Simulation summary

| compound | case | functional | shortest Re-Se distance [angstrom] | E_def of the sheet [eV] |
|---|---|---|---|---|
| one Re atom on free-standing monolayer 1H-WSe2 with O in place of one Se of the upper face | at the transition state for passing through | r2SCAN+rVV10 | 2.45 | 6.40 |